Calculated properties

the gas-phase reaction SnH2(OMe2) → SnH2 + Me2O was studied in PBE0-D3(BJ), where its r(Sn-O), leaving ligand, reactant geometry equals 2.372 Å, its total Mayer-Wiberg bond order to the leaving ligand equals 0.30, its relaxed force constant of the dissociating bond equals 56 N/m, its QTAIM charge of the leaving ligand in the reactant equals 0.04 e and its electronic bond dissociation energy without fragment relaxation equals 74 kJ mol⁻¹.
the gas-phase reaction SnH2(thf) → SnH2 + THF (thf: tetrahydrofuran) was studied in PBE0-D3(BJ), where its r(Sn-O), leaving ligand, reactant geometry equals 2.344 Å, its total Mayer-Wiberg bond order to the leaving ligand equals 0.31, its relaxed force constant of the dissociating bond equals 62 N/m, its QTAIM charge of the leaving ligand in the reactant equals 0.04 e and its electronic bond dissociation energy without fragment relaxation equals 81 kJ mol⁻¹.